rhombohedral SiSn (space group R-3m, #166); WC; density of states within about 0.2 eV of the Fermi level: 0.215 states/eV per atom; mean Fermi velocity: 4.593 10⁵ m/s
BeSnS2 (space group P-4m2), on the lattice of BeZnS2; PBEsol; density of states within about 0.2 eV of the Fermi level: 0.344 states/eV per atom; mean Fermi velocity: 5.142 10⁵ m/s
alpha-Ca, at 0.5 GPa; optB88-vdW; density of states within about 0.2 eV of the Fermi level: 1.203 states/eV per atom; mean Fermi velocity: 3.212 10⁵ m/s; Drude plasma energy (mean over directions): 3.642 eV; resistivity times mean free path, ρλ (mean over directions): 12.38 10⁻¹⁶ Ω m²
Cu3Au-type Ir<sub>3</sub>Nb; LDA; density of states within about 0.2 eV of the Fermi level: 0.389 states/eV per atom; mean Fermi velocity: 6.224 10⁵ m/s
tetragonal titanium zirconium nitride TiZr<sub>3</sub>N<sub>4</sub> (space group P4/mmm, #123), on the lattice of HfZr3N4; PBEsol; density of states within about 0.2 eV of the Fermi level: 0.378 states/eV per atom
hexagonal titanium indium carbide Ti<sub>2</sub>InC (space group P6<sub>3</sub>/mmc, #194); PW91; density of states within about 0.2 eV of the Fermi level: 0.303 states/eV per atom
Heusler Pd<sub>2</sub>SnY; optB88-vdW; density of states within about 0.2 eV of the Fermi level: 0.533 states/eV per atom; mean Fermi velocity: 5.181 10⁵ m/s
Cu3Au-type HfRh<sub>3</sub>; r²SCAN; density of states within about 0.2 eV of the Fermi level: 0.791 states/eV per atom; mean Fermi velocity: 4.697 10⁵ m/s